Simulation summary

Calculations on the Au-In-Sn compound Au3In3Sn [R-3] with MVS yield an electronic density of states near the Fermi level (within about 0.4 eV) of 0.376 states/eV per atom.
Calculations on the (10-10) surface plane of strontium phosphide (Sr3P2) [P-3m1] (4.4 Å thick film) with HISS+SOC yield a workfunction of 2.71 eV.
With SCAN+rVV10, we obtain for the (100) surface plane of Hf-Pd-Ga compound HfPdGa2 [Pnma] (16.3 Å thick film) a calculated electronic band gap of 0.00 eV.
With HSE06, we obtain for the (101) surface plane of V-Mo-Ru compound VMoRu [P4/nmm] (11.5 Å thick film) (remark: doubtful: it includes the strain energy of another functional's geometry) a surface formation energy of 3.30 J m⁻².
With HISS, we obtain for the (110) surface plane of La-Sc-Ag-Ga compound LaScAgGa [F-43m] (10.1 Å thick film) an electronic density of states near the Fermi level (within about 0.2 eV) of 0.539 states/eV per atom.
With PBEsol, we obtain for the (11-20) surface plane of strontium magnesium gold germanide (SrMgAu2Ge2) [P-3m1] (8.9 Å thick film) a workfunction of 3.94 eV.
Calculations on a neutral missing hafnium atom (VHf) in hafnium zirconium oxide (HfZr2O) [Pnna] (supercell of 32 atoms) with r2SCAN yield an electronic density of states near the Fermi level (within about 0.4 eV) of 0.561 states/eV per atom.
Calculations on hafnium on the titanium site (HfTi) in titanium iron carbide (TiFe3C) [Pm-3m] (1-in-8 replacement) with r2SCAN yield an a-axis lattice constant of 3.724 angstrom, an avg. dopant–NN distance (12 neighbors) of 2.674 angstrom and an atomic volume change ΔΩ/Ω0 of 0.805 %.
With PET-OMat-S (machine-learned potential), we obtain for the (101) surface of Nb2Si [I4/mcm] (5.9 Å film) a surface formation energy of 2.30 J m⁻².
Calculations on a neutral missing palladium atom (VPd) in Zr-Pt-Pd-In compound ZrPtPdIn [F-43m] (32-atom cell, chemical potentials of the pure elements) with MACE-MPA-0 (machine-learned potential) yield a defect formation energy of 0.85 eV.
With r2SCAN, we obtain for TiSi [C2/c] an a-axis lattice constant of 3.509 angstrom, a lattice parameter b of 9.357 angstrom, a lattice constant c of 3.594 angstrom, a crystal density of 4.275 g/cm3, a mean NN distance of 2.464 angstrom and an average distance from Ti to its 7 nearest neighbors of 2.624 angstrom. As measured, TiSi (Pnma) has a density of 4.21 g/cm³ (X-ray).
With PBEsol, we obtain for fluorine on the boron site (FB) in La3Rh9B2Sb [P-3m1] (1-in-4 replacement) an electronic density of states near the Fermi level (within about 0.4 eV) of 0.722 states/eV per atom.
Calculations on niobium on the tungsten site (NbW) in chromium tungsten nitride (CrWN2) [Pmm2] (doped with 25% Nb, biaxially strained by -1.6% in the (001) plane ({10-10} in parent hexagonal indices)) with PBEsol yield an a-axis lattice constant of 2.694 angstrom, a lattice parameter b of 2.727 angstrom, a lattice constant c of 4.840 angstrom, an avg. dopant–NN distance (6 neighbors) of 2.131 angstrom and an atomic volume change ΔΩ/Ω0 of 0.386 %.
With TASK, we obtain for a neutral missing antimony atom (VSb) in cesium potassium zinc antimonide (Cs2K2ZnSb2) [R-3m] (supercell of 28 atoms) a total spin magnetic moment of the cell of 1 Bohr magnetons and a maximum local spin moment of 0.012 Bohr magnetons.
Calculations on lead on the vanadium site (Pb_V) in ordered Zr0.5Ti1.5VC3 [C2/m] (1-in-6 replacement) with r2SCAN (remark: doubtful: two programs disagree under PBEsol) yield a substitutional energy of 8.09 eV.
With HSE06, we obtain for the (101) surface plane of Ti-Ru-Cu compound Ti5Ru4Cu [P4/m] (11.1 Å thick film) (remark: doubtful: it includes the strain energy of another functional's geometry) a surface formation energy of 2.84 J m⁻².
Calculations on the (110) surface plane of ordered Hf0.8Ti0.2N [I4/m] (10.0 Å thick film) with r2SCAN+D3(BJ) yield a workfunction of 2.72 eV.
Calculations on neutral antisite titanium on the copper sublattice (TiCu) (9-fold site) in titanium copper silicide (Ti3Cu4Si2) [P-62m] (supercell of 27 atoms) with r2SCAN yield an electronic density of states near the Fermi level (within about 0.4 eV) of 0.618 states/eV per atom.
With PBEsol, we obtain for tungsten titanium hafnium nitride (W2TiHf2N5) [Imm2] a cell volume per atom of 10.4 Å3/atom.
With r2SCAN+SOC, we obtain for osmium boride (Os2B3) [P63/mmc] (remark: doubtful: it includes the strain energy of another functional's geometry) a formation energy of -0.25 eV/atom.
With optB88-vdW, we obtain for the (001) surface plane of NiSiO3 [C2/c] (7.3 Å thick film) (remark: doubtful: the cells may differ in a second way, such as a distortion that only some of them made, so their differences needn't come from the stated change) a conduction band minimum below the vacuum level of 5.81 eV.
With r2SCAN, we obtain for the (010) surface plane of ordered AlAs0.5Sb0.5 [R-3m] (9.5 Å thick film) (remark: doubtful) an electronic density of states near the Fermi level (within about 0.2 eV) of 0.379 states/eV per atom.
Calculations on the Ta-Ag compound Ta3Ag2 [I4/mmm] with r2SCAN yield an a-axis lattice constant of 3.358 angstrom, a lattice constant c of 15.56 angstrom, a crystal density of 14.37 g/cm3, a mean NN distance of 2.810 angstrom and a shortest interatomic distance of 2.798 angstrom.
Calculations on Mg2BeHg9S6Te6 [Cm] with HSE06 yield a formation energy of -0.40 eV/atom.
With SOGGA, we obtain for Li3PTe4 [Pmn21] a hole effective mass (harmonic mean over directions) of 1.341 m_0.
Calculations on the (101) surface plane of Pt-Ni-Al compound Pt2Ni3Al5 [P4/mmm] (8.7 Å thick film) with BEEF-vdW (remark: doubtful: it includes the strain energy of another functional's geometry) yield a surface formation energy of 2.04 J m⁻².
With BEEF-vdW, we obtain for the (010) surface plane of ordered Hf0.5Ti0.5WO4 [Imm2] (10.2 Å thick film) an electronic density of states near the Fermi level (within about 0.2 eV) of 0.304 states/eV per atom.
Calculations on nitrogen on the carbon site (NC) in yttrium aluminum carbide (Y3AlC) [Pm-3m] (1-in-8 replacement) with r2SCAN yield an a-axis lattice constant of 4.872 angstrom, an avg. dopant–NN distance (6 neighbors) of 2.430 angstrom and an atomic volume change ΔΩ/Ω0 of -0.950 %.
Calculations on the (001) surface plane of RuAsTe [P21/c] (11.7 Å thick film) with optB88-vdW (remark: doubtful: it includes the strain energy of another functional's geometry) yield a surface formation energy of 1.22 J m⁻².
With r2SCAN, we obtain for a neutral missing manganese atom (VMn) in Mn-Fe-Pt-Ni compound Mn2FePt2Ni7 [Cmmm] (supercell of 24 atoms) an electronic density of states near the Fermi level (within about 0.4 eV) of 0.685 states/eV per atom, a spin polarization near the Fermi level of -43.96 %, a total spin magnetic moment of the cell of 28.32 Bohr magnetons and a maximum local spin moment of 3.772 Bohr magnetons.
Calculations on γ′-Ni3Ga with SCAN+rVV10 yield an electronic density of states near the Fermi level (within about 0.4 eV) of 0.621 states/eV per atom, a spin polarization near the Fermi level of -49.05 % and a maximum local spin moment of 0.360 Bohr magnetons.
Calculations on Hg substituting for Zn (next to 3 S and 1 Te) in Zn4SSeTe2 [R3m] (1 in 16) with r2SCAN yield a calculated widest band gap in the vicinity of the Fermi level of 0.721 eV and a calculated energy gap between occupied and unoccupied states of 0.721 eV.